First-principles data

- rhombohedral WPb3S4Se4 [#160]: SevenNet-l3i5 (machine-learned potential) (remark: doubtful: it relaxed to a cell whose proportions differ from the given one's by over 8%) E_f -0.28 eV atom⁻¹
- orthorhombic CePtGa2 [#63]: MS0 (remark: doubtful: it includes the strain energy of another functional's geometry) E_f -0.93 eV atom⁻¹
- tetragonal Dy2Pd3ZnSi4 [#115]: DFT (PBEsol) E_f -0.84 eV atom⁻¹
- orthorhombic In3Ga5N5As3 [#25]: DFT-LDA (remark: doubtful: it includes the strain energy of another functional's geometry) E_f -0.18 eV atom⁻¹
- YOs2GeP [I4mm]: MACE-MPA-0 (machine-learned potential) E_f -0.65 eV atom⁻¹
- hexagonal mercuric telluride [#194]: DFT (PBEsol) E_f 0.00 eV atom⁻¹; vs experiment: HgTe (F-43m): formation enthalpy = -7.6 kcal/mol (298 K)
- cubic BaGeSi [#198]: OFR2 (remark: doubtful: it includes the strain energy of another functional's geometry) E_f -0.49 eV atom⁻¹
- orthorhombic Ti2ZnN [#63]: r2SCAN meta-GGA E_f -1.19 eV atom⁻¹
- orthorhombic Ta2NbC3 [#65]: r2SCAN meta-GGA E_f -0.72 eV atom⁻¹
- ZrTaCoSi2 [I-4m2]: mBEEF E_f -0.42 eV atom⁻¹
- orthorhombic Sr2Cu2SnGe3 [#38]: r2SCAN meta-GGA E_f -0.44 eV atom⁻¹
- hexagonal PtCuAl6 [#187]: DFT (PBEsol) E_f -0.23 eV atom⁻¹
- ZrWSe4 [P2/m]: HSE06 hybrid DFT (remark: doubtful: it includes the strain energy of another functional's geometry) E_f -0.82 eV atom⁻¹
- orthorhombic Sr2Sn2Bi [#65]: LAK (remark: doubtful: it includes the strain energy of another functional's geometry) E_f -0.52 eV atom⁻¹
- CuSn3O4 [I4mm]: HSE06+D3(BJ) (remark: not the ground state; doubtful: it includes the strain energy of another functional's geometry) E_f -1.06 eV atom⁻¹
- monoclinic Sc2CuC2 [#12]: PET-OMat-S (machine-learned potential) (remark: doubtful: it relaxed to a cell whose proportions differ from the given one's by over 8%) E_f -0.17 eV atom⁻¹